Calculated properties

formula  space group  case  method  calculated band gap in the cell [eV]
ordered CaMg₀.₅Zn₀.₅AsCl  P3m1  light: 450, lifetime: 1, gap: G0W0, bands: semilocal  G₀W₀@r2SCAN, with r2SCAN's spin-orbit correction  2.60